Simulation summary

Within ωB97M-V//r2SCAN+rVV10 with a CCSD(T) cluster correction, the etch step (*O)SiF3 + HF(g) → *OH + SiF4(g) (HF breaking the last Si-O back bond; once the site has reacted with 2 HF) on a-SiO₂ surface, OH coverage 4.1 nm⁻² (bonded neighbors of one Si in the initial state: F (1.57 Å), F (1.57 Å), F (1.57 Å), O (1.59 Å), lateral cell area 1.45 nm²) (remark: not checked against measurements; a better way to the gas may need less; one patch of a glass that a learned potential made; one site of one small amorphous model; the surface is metastable, as it has a lower form) is found to have a desorption energy of the gaseous product of 0.36 eV.